DFT results

formula & system & functional & remark & result \\
\hline
CH3I adsorbed on Al-terminated D023-ZrAl3(110) & - & rev-vdW-DF2 & - & minimum bond length from adsorbed-species iodine to surface aluminum 2.95 angstrom; largest C-H bond length inside the adsorbate 1.10 angstrom; internal C-I bond length of the adsorbate 2.17 angstrom \\
TaI5 on Al-terminated Al3Ta(110) with 17.2 H atoms per nm² preadsorbed & 1.4 nm² cell & rev-vdW-DF2 & the surface itself rearranges; it may split as it lands; the search may have missed a lower arrangement of the layer; may include a further rebuilding of the surface & minimum bond length from adsorbed-species iodine to surface aluminum 2.71 angstrom; largest Ta-I bond length inside the adsorbate 3.00 angstrom \\